Calculated properties

formula  space group  system  method  remark  result
ScYGaN3 (scandium yttrium gallium nitride)  C2/c, monoclinic  -  PET-MAD-S 1.6 (machine-learned potential)  -  average volume per atom 12.0 Å³ per atom
Ge2Al2O5  P-3m1, trigonal  -  r2SCAN meta-GGA  doubtful: it includes the strain energy of another functional's geometry  E_form -1.80 eV/atom
MoReS4 (molybdenum rhenium sulfide)  P-6m2, hexagonal  -  r2SCAN meta-GGA  doubtful: the average over energy may be far from the value at the Fermi level itself, and can even change the other way  average DOS within approximately ±0.2 eV of the Fermi level 0.589 states/eV per atom
CoNi3GeSi3  Pm, monoclinic  (001)-plane biaxial strain: +2.4%  DFT-LDA  -  lattice parameter a 5.300 Å; unit-cell parameter b 3.302 Å; c 5.515 Å; crystal density 6.742 g/cm³; mean nearest-neighbour distance 2.270 Å; distance from silicon to the closest atom in its first coordination shell 2.247 Å